Formula & Symmetry & System & Theory & Remark & Surface energy [J/m2] \\
\hline
SrIn8 & I4/mmm & (100) surface, 4.9 Å film & DFT (PBEsol) & - & 0.58 \\
BaPd2Ga & P63/mmc & (10-10) surface, 7.6 Å film & PET-OMat-S (machine-learned potential) & - & 0.92 \\
HfTi2Sb(010) surface & Cmcm & 10.0 Å film & r2SCAN meta-GGA & - & 1.68 \\
MgYAuCu & F-43m & (110) surface, 9.5 Å film & r2SCAN meta-GGA & - & 1.10 \\
Hf3NbAl2C2(11-20) surface & P3m1 & 6.4 Å film & HSE06 hybrid DFT & doubtful: it includes the strain energy of another functional's geometry & 2.48 \\
BaIr2Sn2(100) surface & P4/nmm & 4.5 Å film & HSE06 hybrid DFT & doubtful: it includes the strain energy of another functional's geometry & 0.79 \\
TiVO4 & Imm2 & (010) surface, 5.6 Å film & PBEsol+SOC & - & 0.65 \\
RhPt2B & Pmmn & (100) surface, 5.6 Å film & SG4 & doubtful: it includes the strain energy of another functional's geometry & 2.13 \\
W5Ir4Ni & P4/mmm & (110) surface, 5.8 Å film & r2SCAN meta-GGA & - & 3.60 \\
Zr2PtNi2 & P4/mbm & (100) surface, 6.9 Å film & r2SCAN meta-GGA & - & 2.17 \\
CrRh8(110) surface & I4/mmm & 11.3 Å film & HSE06 hybrid DFT & doubtful: it includes the strain energy of another functional's geometry & 2.54 \\
Au2Ag3(010) surface & Immm & 6.1 Å film & MACE-MPA-0 (machine-learned potential) & - & 0.82 \\